Simulation summary

r2SCAN+U gives CoTe2O5 (Pnma, #62) a total magnetic moment per atom of 0.00 μ_B/atom.
r2SCAN gives ZrMn5P3 (P21/m, #11) a total magnetic moment per atom of 0.08 μ_B/atom.
r2SCAN predicts that V2RuB2 (P4/mbm, #127) has a total magnetic moment per atom of 0.14 μ_B/atom.
r2SCAN predicts that EuCuOTe (P4/nmm, #129) has a total magnetic moment per atom of 0.00 μ_B/atom.
r2SCAN+U gives Ni3PtO6 (R3, #146) a total magnetic moment per atom of 0.40 μ_B/atom.
r2SCAN+U gives BeMnSi2O6 (C2/c, #15) a total magnetic moment per atom of 0.00 μ_B/atom.
r2SCAN gives Na4PuHf3S8 (R-3m, #166) a total magnetic moment per atom of 0.00 μ_B/atom.
r2SCAN gives FrTcF6 (R-3m) a total magnetic moment per atom of 0.25 μ_B/atom.
r2SCAN+rVV10 predicts that Y10NiSb5 (Pmc21, #26) has a total magnetic moment per atom of 0.14 μ_B/atom.
r2SCAN+rVV10 gives RbLiCrTe3 (P21/m) a total magnetic moment per atom of 0.45 μ_B/atom.
r2SCAN+U+rVV10 predicts that Rb3MnCl6 (P21/c) has a total magnetic moment per atom of 0.40 μ_B/atom.
r2SCAN+rVV10 gives Eu6In2NH (Fm-3m, #225) a total magnetic moment per atom of 0.00 μ_B/atom.
r2SCAN+rVV10 gives NaLaUS4 (Imma, #74) a total magnetic moment per atom of 0.29 μ_B/atom.
r2SCAN gives V2Co3Ga (Cmmm) a total magnetic moment per atom of 0.00 μ_B/atom.
r2SCAN+U gives Li2UCl6 (P-31m, #162) a total magnetic moment per atom of 0.22 μ_B/atom.
r2SCAN+U gives Sr2MnPdO6 (R-3, #148) a total magnetic moment per atom of 0.30 μ_B/atom.